Computed values

[PET-OMat-S (machine-learned potential)] rhombohedral AgNi₂IO₆ [R3, rhombohedral] (remark: not the ground state): Voigt–Reuss–Hill shear modulus = 37.10 GPa, E_Hill = 100.9 GPa, elastic stiffness constant C11 = 200.5 GPa, elastic stiffness constant C12 = 107.4 GPa, elastic stiffness constant C13 = 75.16 GPa, elastic stiffness constant C33 = 169.1 GPa
[HSE] triclinic CoMn₂VO₆ (cobalt manganese vanadium oxide) [P1, triclinic], lattice parameters set to CoMn₂NbO₆ values (remark: doubtful): magnetic moment per atom = 0.20 Bohr magnetons per atom
[WC] rhombohedral Li₂HCl [R3̄m, rhombohedral], ε_biax = +3% in the (0001) plane: volume per atom = 13.6 A^3/atom
[GGA-PBEsol] monoclinic SrP₂ (strontium phosphide) [P2₁/m, monoclinic]: average distance from the P site to its 2 nearest neighbors = 2.282 Å